Nb2O2BrF5 (space group #1) by r2SCAN+rVV10 -> ρ 3.71 g/cm3, ΔE vs. competing phases 42 meV per atom, energy of cohesion 5.47 eV/atom